At the rev-vdW-DF2 level, the Ir_Ta defect 3.3 Å beneath the Si-terminated (10-12) surface of TaSi2 shows a height of Ir above the clean surface's top atoms of -3.49 Å, a displacement of Ir from the lattice site of 0.21 Å, a distance from Ir to the nearest Si of 2.49 Å, a distance from Ir to the nearest Ta of 3.10 Å, a Bader charge of Ir of -1.23 e and a largest displacement of a host atom of 0.30 Å. According to rev-vdW-DF2, a single Ir_Ti substitutional defect in the first atomic layer of C54-TiSi2(131) with mixed Si/Ti termination (lattice parameters a < b < c) has a height of Ir above the clean surface's top atoms of -0.44 Å, a displacement of Ir from the lattice site of 0.41 Å, a distance from Ir to the nearest Si of 2.46 Å, a distance from Ir to the nearest Ti of 2.81 Å, a Bader charge of Ir of -1.39 e and a largest displacement of a host atom of 0.19 Å. According to rev-vdW-DF2, Ir in place of one Rh atom 4.3 Å below the Al/Rh-terminated RhAl(110) surface (remark: run without spin, though it may be magnetic) has a height of Ir above the clean surface's top atoms of -4.33 Å, a displacement of Ir from the lattice site of 0.00 Å, a distance from Ir to the nearest Al of 2.59 Å, a distance from Ir to the nearest Rh of 2.97 Å, a Bader charge of Ir of -2.44 e and a largest displacement of a host atom of 0.01 Å.